DFT-HSE06 run on Ca₂O₂BrCl₂ in C2/m (remark: doubtful: the cell and its end members may not have kept one structure) finished: energy of mixing from Ca2O2Cl3 and Ca2O2Br3 in the C2/m structure = 2.880 meV/atom